Calculated properties

According to HISS, Al2FeMn(100) (space group I-4m2) (7.2-Å-thick slab) (remark: doubtful: it includes the strain energy of another functional's geometry) has an E_surf of 1.54 J m-2.

According to r2SCAN+D4+SOC, Al3CuAg4(110) (space group P2/m) (12.3-Å-thick slab) (remark: doubtful: it includes the strain energy of another functional's geometry) has an E_surf of 1.09 J m-2.

At the SevenNet-l3i5 (machine-learned potential) level, wurtzite manganese monotelluride(11-20) (8.9-Å-thick slab) (remark: not the ground state) shows an E_surf of 0.27 J m-2.

According to HSE12, PdHf2Ge2(100) (space group P4/mbm) (13.1-Å-thick slab) (remark: doubtful: it includes the strain energy of another functional's geometry) has an E_surf of 1.95 J m-2.

At the PBEsol level, Au2CoLa5(100) (space group Pbam) (13.5-Å-thick slab) shows an E_surf of 0.76 J m-2.

According to HSE03, Sc3CP(110) (space group Cmcm) (13.3-Å-thick slab) (remark: doubtful: it includes the strain energy of another functional's geometry) has an E_surf of 1.73 J m-2.

According to r2SCAN, PdNb(100) (space group C2/m) (18.1-Å-thick slab) has an E_surf of 1.93 J m-2.

According to HISS, rhombohedral diindium trioxide(11-20) (8.3-Å-thick slab) (remark: doubtful: it includes the strain energy of another functional's geometry) has an E_surf of 1.51 J m-2.

According to r2SCAN+D3(BJ)-ATM, the (100) surface of Mg5Zn4 (space group I4/mmm) (4.4 Å film) has an E_surf of 0.98 J m-2.

According to HISS, the (100) surface of HgGeSe (space group Pmn21) (9.7 Å film) (remark: doubtful: it includes the strain energy of another functional's geometry) has an E_surf of 0.16 J m-2.

According to PET-MAD-S 1.6 (machine-learned potential), InBNP(010) (space group Cm) (7.5-Å-thick slab) (remark: doubtful: the cells may differ in a second way, such as a distortion that only some of them made, so their differences needn't come from the stated change) has an E_surf of -0.11 J m-2.

At the HSE06 level, BiInSe2(11-20) (space group R3m) (8.4-Å-thick slab) shows an E_surf of 0.21 J m-2.

At the PET-OMat-S (machine-learned potential) level, HgBaKSb(110) (space group F-43m) (11.6-Å-thick slab) shows an E_surf of 0.29 J m-2.

At the LDA+SOC level, the (001) surface of neptunium (Np) (space group Pnma) (3.5-Å-thick slab) shows an E_surf of 3.00 J m-2.

At the r2SCAN+SOC level, Cd2MgTe3(010) (space group Cc) (20.6-Å-thick slab) (remark: doubtful: it includes the strain energy of another functional's geometry) shows an E_surf of 0.32 J m-2.

According to MS1, Cu2Y3Mg4(001) (space group C2/m) (7.6-Å-thick slab) (remark: doubtful: it includes the strain energy of another functional's geometry) has an E_surf of 0.84 J m-2.

At the MACE-MPA-0 (machine-learned potential) level, the (001) surface of Ti6Co5Cu (space group Immm) (18.8 Å film) shows an E_surf of 1.89 J m-2.

At the r2SCAN level, the (110) surface of C54 TiGe2 (space group Fddd) (6.5 Å film) shows an E_surf of 1.26 J m-2.

According to PBEsol, PtIrBaO6(11-20) (space group P312) (7.9-Å-thick slab) has an E_surf of 1.07 J m-2.

At the PBEsol level, MoWNbTa(110) (space group P4mm) (4.5-Å-thick slab) shows an E_surf of 3.03 J m-2.

At the PBEsol level, ZnCuPd3(001) (space group Cmcm) (8.1-Å-thick slab) shows an E_surf of 1.76 J m-2.

At the r2SCAN level, SrSiAs2O8(100) (space group C2/m) (3.9-Å-thick slab) shows an E_surf of 1.85 J m-2.

At the HSE12 level, Ag2Ba(11-20) (space group P6/mmm) (12.0-Å-thick slab) (remark: doubtful: it includes the strain energy of another functional's geometry) shows an E_surf of 0.58 J m-2.

According to LDA, the (100) surface of In3B2PAs4 (space group Imm2) (7.6 Å film) (remark: doubtful: it includes the strain energy of another functional's geometry) has an E_surf of 0.59 J m-2.